DFT results

According to r2SCAN, the Al_Co defect in B20 CoSi in No. 198 (12.5% Al substitution) has a lattice constant a of 4.447 Å, a mean distance from the doped site to its 13 nearest neighbours of 2.557 Å and a change in volume per atom of 4.431 %.